Calculated properties

* Fe₂P₂O₇(010) slab (P2₁/c), 14.7 Å thick film: DFT-PBEsol CBM depth below vacuum 4.38 eV
* InGa₅Te₃Se₃, sheet: DFT (LDA) (remark: doubtful) CBM depth below vacuum 3.71 eV
* YGaF₆(001) slab (Fm3̄m), 4.1 Å thick film: BLYP CBM depth below vacuum 3.55 eV
* YHOSe(110) slab (P2₁/m), 12.5 Å thick film: r2SCAN+D3(BJ) CBM depth below vacuum 1.54 eV
* Ga₂Al₂P₃As(112̄0) slab (P3m1), 5.8 Å thick film: DFT (r2SCAN) CBM depth below vacuum 4.46 eV
* TlAlPo₂(101) slab (I4/mcm), 10.7 Å thick film: hybrid DFT (HSE06) CBM depth below vacuum 3.62 eV
* Cs₃Au₂Br(110) slab (P4/mmm), 11.9 Å thick film: DFT (r2SCAN) CBM depth below vacuum 1.68 eV
* Sn₂PtSe₆ (R3̄), sheet, 1-layer: hybrid DFT (HSE06) CBM depth below vacuum 4.46 eV